crystal, symmetry, method, remark, formation energy [eV per atom]
Ta3W2Nb, #35, HSE06, -, -0.02
BaCu2Al, #166, MS2, -, -0.17
LaCu5F8, #119, PET-MAD-S 1.6 (machine-learned potential), -, -2.04
CsNaSn2Cl6, #146, AM05, doubtful: it includes the strain energy of another functional's geometry, -1.34